DFT results

GGA-PBEsol gives P42/nmc-phase Hf0.5Zr0.5O2 whose cation sites are 12.5% Gd and whose O sites are 3.12% vacant, the vacancies compensating the dopant (coherent with the (001) plane of the polar phase at 0% biaxial strain, in its own most stable orientation, one SQS supercell (Hf14Zr14Gd4O62)) (remark: not checked against measurements; the tetragonal cell is distorted, and is tetragonal only on average) an average ion-clamped dielectric constant ε∞ of 5.24.

r²SCAN predicts that tetragonal (P42/nmc) ZrO2 with La on 3.12% of the cation sites and F on 1.56% of the anion sites (stress-free, one quasi-random Zr31LaO63F cell) (remark: not checked against measurements) has an average ion-clamped dielectric constant ε∞ of 5.02.

r²SCAN predicts that Lu,Ta-codoped polar orthorhombic ZrO2 (Pca2₁) with 6.25% Lu and 6.25% Ta on the cation sites (cell and ions relaxed to zero stress, single Zr28Lu2Ta2O64 SQS cell) (remark: not checked against measurements) has an average ion-clamped dielectric constant ε∞ of 5.03.

HSE06 gives monoclinic ZrO2 (P21/c) alloyed with Ce at 6.25% of the metal sites (cell and ions relaxed to zero stress, single Zr30Ce2O64 SQS cell) (remark: not checked against measurements) an average ion-clamped dielectric constant ε∞ of 4.57.

r²SCAN predicts that Nb:ZrO2, monoclinic P21/c, with Nb on 12.5% and compensating vacancies on 3.12% of the cation sites (cell and ions relaxed to zero stress, single Zr27Nb4O64 SQS cell) (remark: not checked against measurements) has an average ion-clamped dielectric constant ε∞ of 4.98.

r²SCAN gives monoclinic (P21/c) Hf0.5Zr0.5O2 with Ti on 6.25% of the cation sites (stress-free, one quasi-random Hf15Zr15Ti2O64 cell) (remark: not checked against measurements) an average ion-clamped dielectric constant ε∞ of 4.81.

GGA-PBEsol gives monoclinic ZrO2, space group P21/c, doped with silver (6.25% of cation sites) and containing 4.69% compensating oxygen vacancies (cell and ions relaxed to zero stress, single Zr30Ag2O61 SQS cell) (remark: not checked against measurements) an average ion-clamped dielectric constant ε∞ of 5.30.

HSE06 gives tetragonal (P42/nmc) HfO2 with Sn on 6.25% of the cation sites and uncompensated vacancies on 3.12% of the O sites (stress-free, one quasi-random Hf30Sn2O62 cell) (remark: not checked against measurements; the tetragonal cell is distorted, and is tetragonal only on average; the cell is held, and may deform if free) an average ion-clamped dielectric constant ε∞ of 4.57.

r²SCAN gives O-deficient t-Hf0.5Zr0.5O2 (P42/nmc) with 3.12% of O sites vacant and uncompensated (coherent with the (111) plane of the polar phase at +2% biaxial strain, in its own most stable orientation, one SQS supercell (Hf16Zr16O62)) (remark: not checked against measurements; the tetragonal cell is distorted, and is tetragonal only on average) an average ion-clamped dielectric constant ε∞ of 5.25.

r²SCAN predicts that polar o-ZrO2 co-doped with cation-site Y (6.25%) and anion-site F (3.12%) (cell and ions relaxed to zero stress, single Zr30Y2O62F2 SQS cell) (remark: not checked against measurements) has an average ion-clamped dielectric constant ε∞ of 4.91.

GGA-PBEsol gives tetragonal HfO2 (P42/nmc) whose cation sites are 12.5% Al and 6.25% Si and whose O sites are 3.12% vacant for charge compensation (cell and ions relaxed to zero stress, single Hf26Al4Si2O62 SQS cell) (remark: not checked against measurements; the tetragonal cell is distorted, and is tetragonal only on average) an average ion-clamped dielectric constant ε∞ of 4.76.

GGA-PBEsol gives P42/nmc tetragonal HfO2:(Sc,F), Sc on 12.5% of cation sites, F on 6.25% of anion sites (cell and ions relaxed to zero stress, single Hf28Sc4O60F4 SQS cell) (remark: not checked against measurements; the tetragonal cell is distorted, and is tetragonal only on average) an average ion-clamped dielectric constant ε∞ of 4.96.

r²SCAN+rVV10 predicts that Sc-doped polar orthorhombic Hf0.5Zr0.5O2 (Pca2₁) with Sc on 18.8% of cation sites and charge-compensating vacancies on 4.69% of O sites (cell and ions relaxed to zero stress, single Hf13Zr13Sc6O61 SQS cell) (remark: not checked against measurements; the polar phase is strongly distorted; a more distorted form of the stress-free polar phase is lower) has an average ion-clamped dielectric constant ε∞ of 4.78.

GGA-PBEsol predicts that monoclinic HfO2, space group P21/c, doped with iron (6.25% of cation sites) and containing 1.56% compensating oxygen vacancies (cell and ions relaxed to zero stress, single Hf30Fe2O63 SQS cell) (remark: not checked against measurements) has an average ion-clamped dielectric constant ε∞ of 5.11.

GGA-PBEsol predicts that dual cation-doped m-ZrO2 (P21/c) with Al on 6.25% and Ga on 6.25% of cation sites and charge-compensating vacancies on 3.12% of O sites (cell and ions relaxed to zero stress, single Zr28Al2Ga2O62 SQS cell) (remark: not checked against measurements) has an average ion-clamped dielectric constant ε∞ of 5.09.

LDA gives monoclinic P21/c Hf0.5Zr0.5O2 co-doped with Y (12.5%) and Nb (12.5%) on the cation sublattice (cell and ions relaxed to zero stress, single Hf12Zr12Y4Nb4O64 SQS cell) (remark: not checked against measurements) an average ion-clamped dielectric constant ε∞ of 5.29.

LDA gives P42/nmc-phase Hf0.5Zr0.5O2 whose cation sites are 12.5% Y and whose O sites are 3.12% vacant, the vacancies compensating the dopant (coherent with the (111) plane of the polar phase at 0% biaxial strain, in its own most stable orientation, one SQS supercell (Hf14Zr14Y4O62)) (remark: not checked against measurements; the tetragonal cell is distorted, and is tetragonal only on average) an average ion-clamped dielectric constant ε∞ of 5.20.

r²SCAN+rVV10 gives ZrO2 in the tetragonal P42/nmc phase with 9.38% titanium substitution on the cation sublattice (cell and ions relaxed to zero stress, single Zr29Ti3O64 SQS cell) (remark: not checked against measurements; the cell is held, and may deform if free) an average ion-clamped dielectric constant ε∞ of 5.18.

LDA gives monoclinic Hf0.5Zr0.5O2 (P21/c) alloyed with C at 3.12% of the metal sites (cell and ions relaxed to zero stress, single Zr16Hf15CO64 SQS cell) (remark: not checked against measurements) an average ion-clamped dielectric constant ε∞ of 5.04.

r²SCAN+rVV10 predicts that monoclinic (P21/c) Hf0.5Zr0.5O2 with S on 6.25% of the anion sites (cell and ions relaxed to zero stress, single Hf16Zr16O60S4 SQS cell) (remark: not checked against measurements) has an average ion-clamped dielectric constant ε∞ of 5.22.

GGA-PBEsol predicts that monoclinic ZrO2, space group P21/c, doped with strontium (9.38% of cation sites) and containing 4.69% compensating oxygen vacancies (cell and ions relaxed to zero stress, single Zr29Sr3O61 SQS cell) (remark: not checked against measurements) has an average ion-clamped dielectric constant ε∞ of 5.07.

r²SCAN+rVV10 predicts that monoclinic (P21/c) Hf0.5Zr0.5O2 with Fe on 6.25% of the cation sites and compensating vacancies on 1.56% of the O sites (stress-free, one quasi-random Hf15Zr15Fe2O63 cell) (remark: not checked against measurements) has an average ion-clamped dielectric constant ε∞ of 4.81.

LDA predicts that P42/nmc-phase HfO2 with 25% Zr on the cation sublattice, dopants filling neighbouring cation planes one by one, the planes normal to the c axis of the polar phase (fully relaxed Hf24Zr8O64 supercell) (remark: not checked against measurements) has an average ion-clamped dielectric constant ε∞ of 5.32.

r²SCAN+rVV10 predicts that polar orthorhombic (Pca21) HfO2 with Ba on 3.12% of the cation sites and compensating vacancies on 1.56% of the O sites (stress-free, one quasi-random Hf31BaO63 cell) (remark: not checked against measurements) has an average ion-clamped dielectric constant ε∞ of 4.71.

HSE06 gives tetragonal HfO2 (P42/nmc) whose cation sites are 6.25% Al and 3.12% Ce and whose O sites are 1.56% vacant for charge compensation (cell and ions relaxed to zero stress, single Hf29Al2CeO63 SQS cell) (remark: not checked against measurements; the tetragonal cell is distorted, and is tetragonal only on average) an average ion-clamped dielectric constant ε∞ of 4.36.

r²SCAN+rVV10 predicts that P42/nmc tetragonal HfO2:(Gd,F), Gd on 3.12% of cation sites, F on 1.56% of anion sites (cell and ions relaxed to zero stress, single Hf31GdO63F SQS cell) (remark: not checked against measurements; the cell is held, and may deform if free) has an average ion-clamped dielectric constant ε∞ of 4.72.

GGA-PBEsol gives tetragonal (P42/nmc) HfO2 (clamped to the polar phase's (011) plane at +3% biaxial strain, in its own lowest orientation) (remark: not checked against measurements; the tetragonal cell is distorted, and is tetragonal only on average) an average ion-clamped dielectric constant ε∞ of 5.07.

r²SCAN gives monoclinic (P21/c) HfO2 with Lu on 3.12% of the cation sites and Ta on 3.12% of the cation sites (stress-free, one quasi-random Hf30LuTaO64 cell) (remark: not checked against measurements) an average ion-clamped dielectric constant ε∞ of 4.57.

GGA-PBEsol predicts that O-deficient t-Hf0.5Zr0.5O2 (P42/nmc) with 1.56% of O sites vacant and uncompensated (cell and ions relaxed to zero stress, single Hf16Zr16O63 SQS cell) (remark: not checked against measurements) has an average ion-clamped dielectric constant ε∞ of 5.60.

r²SCAN predicts that monoclinic P21/c HfO2 co-doped with Y (3.12%) and Nb (3.12%) on the cation sublattice (cell and ions relaxed to zero stress, single Hf30YNbO64 SQS cell) (remark: not checked against measurements) has an average ion-clamped dielectric constant ε∞ of 4.59.

r²SCAN+rVV10 gives monoclinic Hf0.5Zr0.5O2 (P21/c) alloyed with Ge at 6.25% of the metal sites (cell and ions relaxed to zero stress, single Hf15Zr15Ge2O64 SQS cell) (remark: not checked against measurements) an average ion-clamped dielectric constant ε∞ of 4.70.

r²SCAN gives monoclinic HfO2, space group P21/c, doped with yttrium (12.5% of cation sites) and containing 3.12% compensating oxygen vacancies (cell and ions relaxed to zero stress, single Hf28Y4O62 SQS cell) (remark: not checked against measurements) an average ion-clamped dielectric constant ε∞ of 4.42.